{"compound": "Al3 Mn1 Pd4", "space_group": "R-3m", "method": "r2SCAN", "width of hyperbolic range [eV]": 0.00, "mean interband ε2 from 800 to 2500 nm": 18}
{"compound": "Ca2CuSn", "space_group": "P4/mmm", "method": "r2SCAN", "width of hyperbolic range [eV]": 0.29, "mean interband ε2 from 800 to 2500 nm": 22}
{"compound": "ordered NbW0.25Mo0.75", "space_group": "P4/mmm", "method": "r2SCAN", "width of hyperbolic range [eV]": 0.00, "mean interband ε2 from 800 to 2500 nm": 31}
{"compound": "Ca3 Ga2 Sn2", "space_group": "Immm", "method": "r2SCAN", "width of hyperbolic range [eV]": 0.58, "mean interband ε2 from 800 to 2500 nm": 9.1}